DFT results

Sr2TiPd3As4 (space group P-4m2), neutral Pd-on-Ti antisite, 40-atom cell
functional: DFT-PBEsol
density of electronic states g(E) within roughly 0.4 eV on either side of the Fermi level: 0.415 states/eV per atom

Sc6HfTi3N8 (space group Cm)
functional: DFT-PBEsol
calculated VBM–CBM gap: 0.0 eV

thortveitite-type Mn2As2O7, (110)-oriented surface, 10.4 Å thin film
functional: DFT (LDA)
remark: not the ground state
calculated VBM–CBM gap: 0.7 eV

TiV2Cr (space group P4/mmm), neutral H interstitial, 32-atom cell
functional: DFT-r2SCAN
density of electronic states g(E) within roughly 0.4 eV on either side of the Fermi level: 1.289 states/eV per atom